| Compound | System | Functional | Remark | Result |
|---|---|---|---|---|
| SiH2I2* ⟶ SiH2I* + I* on a 15.8 nm⁻² Si-precovered, Si-terminated PtSi(011) surface (b < a < c) | 1.58 nm² surface supercell | optB88-vdW//rev-vdW-DF2 | the same calculation in rev-vdW-DF2 missed its lab check on clean surfaces' barriers; the surface itself rearranges; the layer rearranges into a lower form than its reference; the search may have missed a lower arrangement of the layer | reverse reaction barrier with respect to separately adsorbed products 1.85 eV |
| surface step SiH3CH3(ads) → CH3(ads) + SiH3(ads) on RuSi(110) (CsCl type, Ru/Si termination) with 14.4 preadsorbed Si per nm² | 0.97 nm² surface supercell | RPBE//rev-vdW-DF2 | the surface itself rearranges; the layer rearranges into a higher form than its reference, and a lower one may exist | reverse reaction barrier with respect to separately adsorbed products 2.71 eV |
| SiH3Cl* → SiH3* + Cl* on Si-terminated IrSi(011) (b < a < c) with 5.1 F nm⁻² preadsorbed | 1.57 nm² surface supercell | RPBE//rev-vdW-DF2 | - | reverse reaction barrier with respect to separately adsorbed products 2.43 eV; E_a,app (from the gas-phase reactant) 2.21 eV |
| SiH3CH3(ads) → SiH2CH3(ads) + H(ads) on TiSi2(111) (C54 phase, Si termination, I precoverage 5.9 nm⁻²) | 1.36 nm² surface supercell | rev-vdW-DF2 | this method missed its lab check on clean surfaces' barriers; the surface itself rearranges; the layer has a lower arrangement that the search missed; the layer rearranges into a higher form than its reference, and a lower one may exist | reverse reaction barrier with respect to separately adsorbed products 0.99 eV |
| CH3OH* → CH2OH* + H* on Ru(0001) already carrying 5.9 × 10¹⁴ C2H5/cm² | 1.02 nm² surface supercell | RPBE//rev-vdW-DF2 | the barrier may be too high, as the path starts above the reactants' lowest state | reverse reaction barrier with respect to separately adsorbed products 0.81 eV; E_a,app (from the gas-phase reactant) 1.85 eV |